Simulation summary

At the r²SCAN level, LaScTcO<sub>6</sub> (C2) shows a nearest neighbours (Tc–O) of 1.79 Å, a nearest neighbours (Sc–O) of 2.04 Å and a nearest neighbours (La–O) of 2.38 Å.
According to r²SCAN+rVV10, MnZrS<sub>4</sub> (P2/m) has a mean Bader charge (Mn) of 1.34 e, a mean Bader charge (Zr) of 2.18 e and a mean Bader charge (S) of -0.88 e.
According to r²SCAN, Y2MnCuC (P4/mmm) (remark: metallic, and in good metals electrons carry most of the heat) has a bulk over shear modulus of 1.53, a longitudinal sound speed of 5.62 km/s, a transverse sound speed of 3.32 km/s, a mean sound speed of 3.68 km/s, a Debye temperature of 413 K and a minimum lattice thermal conductivity of 0.97 W/(m K).
At the r²SCAN level, cubic perovskite SrTcO<sub>3</sub> shows an energy above hull of 10 meV/atom, a cohesive energy of 5.73 eV/atom and a density of 6.24 g/cm³.